Q³ α-cristobalite SiO2(101) surface (4.9 SiOH nm⁻²), band of the symmetric Si-C stretch of CH3 bonded to Si (one mode per cell) at the reacting site after the step O-H* + SiMe3(NMe2) → O-SiMe3* + HNMe2, simulation cell of 1.6 nm² | rev-vdW-DF2 (remark: the product may have lower forms) | average bond length for the stretching mode 1.872 angstrom
decomposition of surface-bound Rh(CH2CHCH2)3 to surface-bound Rh(CH2CHCH2)2(CH2CHCH) and H on Rh(211) with 7.3 coadsorbed CO per nm², A = 1.78 nm² | optB88-vdW//rev-vdW-DF2 (remark: the same calculation in rev-vdW-DF2 missed its lab check on clean surfaces' barriers; the barrier may be too high, as the path starts above the reactants' lowest state; any barrier to entering the layer is left out) | transition-state energy relative to the gas-phase reactant -1.40 eV
HfO2(001) (monoclinic, clean surface), surface O atom (bonded to 2 Hf; 0.2 Å below the adsorbate-free surface's top heavy atom) beside reacted SiCl4 (split into Cl3Si (on Hf and O) and Cl (on Hf)), coverage = 0.95/nm2 | r²SCAN on r²SCAN+rVV10 geometries (remark: the surface is metastable, as it has a lower form; includes a rearrangement of the slab; other products may be lower) | net Bader charge of the oxygen atom in the ground state -1.24 e | final-state partial charge on O from Bader analysis, including the charge of the core hole -0.74 e
α-Al2O3 (R-3c), Ga on Al's site next to Si on Al's site, charge 0, spin 1/2, about C3 symmetry, nucleus: O with 1 Si at 1.81 Å and 2 Al at 1.83 to 1.88 Å, 2.36 Å from the atom with the most spin, mean of 3 alike | HSE06 (remark: this charge is never the stable one) | ¹⁷O A-tensor eigenvalue of smallest magnitude -40.6 MHz | intermediate-magnitude principal value of the ¹⁷O hyperfine tensor -40.7 MHz | largest-magnitude principal value of the ¹⁷O hyperfine tensor -55.8 MHz | core contribution to the ¹⁷O Fermi contact term 3.24 MHz
the aqueous cleavage of the Si-Si bond of SiH2F-SiH3 (a cluster model of silicon) by NH2O⁻, 3 further explicit waters, etchant at 1 mol/L, associative path | PBE0-D3(BJ)/SMD//B3LYP-D4 (remark: this method missed its lab check) | ΔG(TS4) vs. separated reactants (H transfer, 25 °C) -5.6 kJ mol⁻¹ | Gibbs free energy change from the separated reactants to the product complex at 25 °C -120.7 kJ mol⁻¹
Si(111) with an adlayer of H, band of the Ge-H stretch of GeH bonded to three Si (2 modes per cell) at the reacting site before the step H* + H* → H2(g) (at two neighbouring top atoms (Ge-H and Ge-H)), simulation cell of 1.2 nm² | PBEsol | intensity-weighted mean harmonic frequency 2006 1/cm
otherwise hydrogen-terminated Ge(110) surface, loss peak (mostly the Ge-H stretch of GeH bonded to three Ge) in the infrared difference spectrum (after less before, reacting groups only, field normal to the surface, 20 cm-1 line width) of the step SiH4(g) → SiH3* + H* (at two bonded surface atoms (bare Ge and bare Ge)), simulation cell of 1.4 nm² | r²SCAN+rVV10 (remark: not checked against measurements; the product may have lower forms) | decrease in IR intensity per cell (single-line equivalent, matched by peak height) 17 km/mol
loss of one Cl atom from adsorbed MoCl5 to the Mo(321) surface, leaving MoCl4* and Cl*, at a silicon precoverage of 5.4 atoms per nm², A = 1.11 nm² | rev-vdW-DF2 (remark: this method missed its lab check on clean surfaces' barriers) | transition-state energy relative to the gas-phase reactant -4.19 eV
bixbyite In2O3 (Ia-3), Ga on In's site next to Mo on In's site, in its lowest form at each charge | r2SCAN (remark: not checked against measurements) | relaxation volume ΔV_rel of the +2 charge state, Fermi energy at the valence band edge -10.0 Å^3 | relaxation volume at charge +2, Fermi level at the bottom of the conduction band 0.8 Å^3
β-Si3N4(0001) surface terminated with 6.0 OH and 6.0 NH per nm², band of the antisymmetric deformation of CH3 bonded to Si (6 modes per cell) at the reacting site after the step O-H* + SiMe3(NMe2) → O-SiMe3* + HNMe2, simulation cell of 1.5 nm² | rev-vdW-DF2 (remark: not checked against measurements; the product may have lower forms) | IR intensity per cell with the field normal to the surface 12 km/mol
amorphous In-Ga-Zn-O (In:Ga:Zn = 2:1:2), O atom (bonded to 2 In and 1 Ga at 1.85 to 2.16 Å), pristine structure from quench run 6 | r²SCAN with semicore states (remark: such values missed their lab check; a learned potential made the glass) | NQCC C_Q for ¹⁷O 4.57 MHz
amorphous In-Ga-Zn-O (In:Ga:Zn = 1:2:1), Zn atom (bonded to 4 O; 2.75 Å from the defect) at an O vacancy with one H 3.5 Å away (charge -1; as H on metal; the missing O was bonded to 1 In and 2 Ga; the metals nearest to the vacant site are In at 1.5 Å, Ga at 1.7 Å, In at 2.6 Å, Ga at 2.9 Å and Ga at 3.2 Å) | LAK on r²SCAN geometries (remark: such values missed their lab check; a learned potential made the glass; metals trap two of the electrons, and in HSE06 such forms are almost never as stable as charge +1) | ⁶⁷Zn NMR quadrupolar coupling parameter C_Q 24.9 MHz
gas-phase protolysis MoCp2Cl2 + HI → MoCpCl2I + CpH | r²SCAN-D4//ωB97X-D3(BJ) (remark: the same calculation in ωB97M-V missed its lab check on activation energies) | H(TS) − ΣH(isolated starting reactants) at 298 K for step 1 of 2 on the singlet path 72.3 kJ mol⁻¹
clean tantalum (110) surface, ordered monolayer of the phosphonic acid C18H39O3P (R-PO(OH)2 → RPO3* + H2, R = octadecyl), 4.35 molecules/nm², 1 per cell | rev-vdW-DF2 (remark: this kind of calculation missed its lab check; such tilts were far too large) | tail tilt angle θ from the surface normal 37 °
amorphous In-Zn mixed oxide with a molar In-to-Zn ratio of 1:5, O atom (bonded to 4 Zn; 3.42 Å from the defect) at interstitial H (charge -1; as a hydroxyl; nearest metals Zn at 2.2 Å, Zn at 2.3 Å, Zn at 2.4 Å, Zn at 2.4 Å and Zn at 2.5 Å) | LAK on r²SCAN geometries (remark: such values missed their lab check; a learned potential made the glass; metals trap two of the electrons, and in HSE06 such forms are almost never as stable as charge +1; includes a lasting rearrangement of the glass) | NQCC C_Q for ¹⁷O 2.15 MHz
amorphous Ga-Zn mixed oxide with a molar Ga-to-Zn ratio of 1:1, Ga atom (bonded to 4 O at 1.84 to 1.87 Å) (the lower in coupling of 2 such), pristine structure from quench run 6 | LAK on r²SCAN geometries (remark: such values missed their lab check; a learned potential made the glass) | C_Q (e²qQ/h) of ⁷¹Ga -11.5 MHz
electron-induced cleavage of a free Cr(CO)5(PH3) molecule into neutral Cr(CO)5, the PH3⁺ fragment ion and 2 outgoing electrons | PBE0-D3(BJ)//ωB97X-D3(BJ) (remark: not checked against measurements) | thermochemical threshold Eth(0 K) 11.31 eV
amorphous Ga-Zn mixed oxide with a molar Ga-to-Zn ratio of 1:2, Ga atom (bonded to 4 O; 3.21 Å from the defect) at an O vacancy (charge +2; the missing O was bonded to 1 Ga and 2 Zn; nearest metals Zn at 1.9 Å, Ga at 2.2 Å, Zn at 2.6 Å, Ga at 3.2 Å and Ga at 3.9 Å) | r2SCAN (remark: not checked against measurements; a learned potential made the glass; includes a lasting rearrangement of the glass; without the cell's charged background, about 0.2 eV higher per unit of positive charge; with the core hole its sign may differ) | initial-state Ga 1s core-level binding energy shift relative to the Ga average in the defect-free film 0.22 eV | initial-state gallium 1s core-electron binding energy minus that of the same atom without the defect 0.36 eV
Ge dangling-bond defect (three Si nearest neighbors) near the interface of SiO2 with (001)-oriented relaxed Si0.75Ge0.25, 0.5 Å into the Si0.75Ge0.25 from interface 2, total charge 0, reaction: Ge-H → bare Ge + H in a nearby bond | r2SCAN (remark: one path at one site in one model; the products have a lower arrangement; the same calculation in HSE06 missed its lab check) | reaction energy 1.95 eV
unsupported 6-cation-layer Hf0.5Zr0.5O2 (001) slab cleaved from the antipolar Pbca phase, (hkl) relative to a 10.0 Å × 5.2 Å × 5.1 Å cell, planes alternately Hf and Zr, adsorbate-free, 2 La on Hf sites with 1 V_O per 53 Å² cell, dopants one cation layer below the surface | LDA on r²SCAN+rVV10 geometries (remark: the same calculation in r2SCAN+rVV10 missed its lab check; the doped film is only metastable with the dopants in the middle) | E_seg vs. slab center (negative favors segregation) -0.661 eV per La